First-principles data

We ran HSE06 on the (110) surface of In5AlAs3Sb3 (space group Amm2) (8.2 Å film) and found that its work function is 4.16 eV.

We ran PBEsol on a Sr4Mg3Ag(110) slab (space group P4/mmm) (14.3 Å thick layer) and found that its work function is 2.85 eV.

We ran HSE06 on a (10-10) slab of Mg2Eu (~11 Å thick, outermost Eu replaced by Ca) and found that its work function is 3.05 eV.

We ran vdW-DF-C09 on an AgCu(100) slab (space group P4/nmm) (5.7 Å thick layer) and found that its work function is 4.20 eV.

We ran HSE06 on a Hf3PtAl3Ge2(10-10) slab (space group P-62m) (5.9 Å thick layer) and found that its work function is 3.55 eV.

We ran BLYP on a SrPdP(11-20) slab (space group P63/mmc) (6.1 Å thick layer) and found that its work function is 3.03 eV.

When a (111) film of Ir3Rh (about 9 Å thick) is calculated with HISS (remark: doubtful), the work function is 5.41 eV.

When a CaPb(110) slab (space group P4/mmm) (10.1 Å thick layer) is calculated with r²SCAN (remark: doubtful), the work function is 2.87 eV.

We ran r²SCAN on the (110) surface of Heusler HfNi2Al (space group Fm-3m) (10.6 Å film) and found that its work function is 4.15 eV.

When a Ca4Ir(001) slab (space group I41/amd) (8.1 Å thick layer) is calculated with HSE06, the work function is 2.74 eV.

We ran PBEsol on a BaSnBi2(001) slab (space group Cmcm) (9.0 Å thick layer) and found that its work function is 3.88 eV.

We ran PBEsol on a NiAs-type ScTe(11-20) slab (space group P63/mmc) (6.1 Å thick layer) and found that its work function is 3.34 eV.

When a neutral Se-on-Ni antisite (10-fold site) in a sheet of Ni5AlSe2 (32-atom cell) is calculated with SCAN+rVV10 (remark: doubtful), the work function is 4.82 eV.

We ran PBEsol on P substituting for Se (site 2 of 5) in a sheet of W2Mo3Se10 (1 in 20) and found that its work function is 5.33 eV.

When a CrNi5(10-10) slab (space group P-62m) (11.0 Å thick layer) is calculated with HISS (remark: doubtful), the work function is 4.05 eV.

We ran HSE06 on a SnGeTe3(010) slab (space group Ima2) (18.9 Å thick layer) (remark: doubtful) and found that its work function is 4.46 eV.